DFT results

crystal & symmetry & theory & result \\
\hline
trigonal Ba2 H6 Mg1 & P$\bar{3}$m1 & r²SCAN & mean Bader charge (Ba) 1.42 e; mean Bader charge (Mg) 1.65 e; mean Bader charge (H) -0.75 e \\
Ni2UO2(PO4)2 & C2/m & r2SCAN+U shifted to the HSE06 gap & refractive index at 589 nm (nearly perpendicular to the ab plane) 1.83; refractive index at 589 nm (along b) 1.92; refractive index at 589 nm (at 6° from a) 1.95 \\
tetragonal Mg1 Mo2 Si2 & P4/mbm & r²SCAN & states at the Fermi level 0.14 per eV per atom \\
monoclinic Ga2 Mn1 S2 Se2 & C2 & r²SCAN & mean Bader charge (Mn) 1.19 e; mean Bader charge (Ga) 1.20 e; mean Bader charge (Se) -0.82 e; mean Bader charge (S) -0.98 e \\
YGeSbO5 & Pbca & r2SCAN shifted to the HSE06 gap & onset of direct absorption at 1 per μm 4.79 eV; computed onset above band gap 0.31 eV; onset of direct absorption at 10 per μm 4.88 eV; direct absorption at 589 nm 0.00 per μm; efficiency of an ideal solar cell 0.5 μm thick by direct absorption 0.0 % \\
triclinic Al2 Au3 Cu4 & P$\bar{1}$ & r²SCAN & field gradient Vzz (Al) 0.61 ×10²¹ V/m²; field gradient's asymmetry (Al) 0.71; quadrupole coupling size (Al) 2.14 MHz; highest NQR line (Al) 0.596 MHz \\
hexagonal B1 P2 Zr6 & P$\bar{6}$2m & r²SCAN & interband ε2 (3 eV) 12; interband ε2 (5 eV) 11 \\
monoclinic C1 Cl2 La4 N1 & P2/m & r²SCAN & electrons per atom (filled shells, La 5d) 1.9; band centre from the Fermi level (filled shells, La 5d) -2.27 eV; electrons per atom (filled shells, La 4f) 0.2; band centre from the Fermi level (filled shells, La 4f) -2.32 eV; electrons per atom (filled shells, C 2p) 3.0; band centre from the Fermi level (filled shells, C 2p) -1.80 eV \\